DFT (PBEsol) predicts that the band of the wag of CH2 bonded to C and N (mixed with the umbrella of CH3 bonded to C; 4 modes per cell) at the reacting site after the step O-H* + Hf(NEt2)4 → O-Hf(NEt2)3* + HNEt2 on α-cristobalite SiO2(101) with 4.9 single silanols per nm² (1.6 nm² cell) (remark: such values missed their lab check in r2SCAN+rVV10; the product may have lower forms) has a harmonic wavenumber (intensity-weighted mean) of 1334 cm-1.
r2SCAN meta-GGA predicts that a defect pair of molybdenum incorporated on the indium sublattice and aluminum incorporated on the indium sublattice in bixbyite In2O3 (charge +3, C1 symmetry, local vibrational mode: the 3rd highest of 3 found about its light atoms, mostly of atoms other than the defect's Al, in a phonon gap) (remark: its lab check passed, but had no case like this; the structure may be metastable in r2SCAN; further local modes may be missing; may lie within the host's longitudinal optical band) has a harmonic wavenumber of 270 cm-1.
r²SCAN+rVV10 predicts that the band of the Si-B stretch of BH2 bonded to Si and Sn (one mode per cell) at the reacting site after the step BH3(g) → BH2* + H* (at the two atoms of one dimer (bare Si and bare Sn)) on clean Si(001)-(2×1) surface (2.4 nm² surface cell) (remark: the product may have lower forms) has a harmonic wavenumber of 503 cm-1 and a harmonic wavenumber with D in place of H of 478 cm-1.
rev-vdW-DF2 predicts that the band of the Ru-O stretch of O bonded to Ru (one mode per cell) at the reacting site after the step RuO4 → RuO3* + O* on bare ruthenium (0001) substrate (1.0 nm² surface cell) (remark: such values missed their lab check in r2SCAN+rVV10; the product may have lower forms) has a harmonic wavenumber of 926 cm-1.
r²SCAN+rVV10 predicts that the band of the rock of NH2 bonded to Si (mixed with the Si-N stretch of NH2 bonded to Si; motion of the slab's own bonds; the lower in wavenumber of 2 such; one mode per cell) at the reacting site after the step N-H* + HfBr4 → N-HfBr3* + HBr on β-Si3N4(0001) with 6.0 NH2 and 6.0 NH per nm² (1.5 nm² cell) (remark: such values missed their lab check in r2SCAN+rVV10; the product may have lower forms; less sure, as it couples to atoms that were held) has a harmonic wavenumber of 822 cm-1.
rev-vdW-DF2 predicts that the band of the rock of CH3 bonded to N (the 3rd highest in wavenumber of 4 such; one mode per cell) at the reacting site before the step NMe2* + H* → HNMe2 (earlier: HNMe2 dissociates at a bond to H) on bare molybdenum (110) substrate (1.1 nm² surface cell) (remark: such values missed their lab check in r2SCAN+rVV10) has a harmonic wavenumber of 1041 cm-1.
rev-vdW-DF2 gives the band of the Mo-Cl stretch of Cl bonded to Mo (one mode per cell) at the reacting site after the step O-H* + MoO2Cl2 → O-MoO2Cl* + HCl on hydroxylated (001) surface of monoclinic HfO2 with 7.6 bridging OH groups per nm² (1.1 nm² surface cell) (remark: such values missed their lab check in r2SCAN+rVV10; the product may have lower forms; less sure, as it couples to atoms that were held) a harmonic wavenumber of 313 cm-1.
DFT (PBEsol) gives the band of the Mo-C stretch of C bonded to Mo and O (one mode per cell) at the reacting site after the step Mo(CO)6 → Mo(CO)5* + CO* on bare copper (111) substrate (0.9 nm² surface cell) (remark: such values missed their lab check in r2SCAN+rVV10; the product may have lower forms) a harmonic wavenumber of 409 cm-1.